Simulation summary

Compound & Space group & Theory & Result \\
\hline
calcium cerium nitride (CaCeN$_{2}$) & #166 & r²SCAN shifted to the HSE06 gap & long-wavelength refractive index 2.74; high-frequency relative permittivity 7.50; n(589 nm) 3.15; long-wavelength Δn 0.257; birefringence at 589 nm 0.405; photon energy at which the direct absorption coefficient reaches 1 μm⁻¹ 2.47 eV \\
Rb$_{2}$CeSb$_{2}$O$_{6}$ & #12 & r²SCAN+rVV10 shifted to the HSE06 gap & long-wavelength refractive index 1.88; high-frequency relative permittivity 3.54; n(589 nm) 1.95; long-wavelength Δn 0.114; birefringence at 589 nm 0.142; Abbe number (ν$_{d}$) 15 \\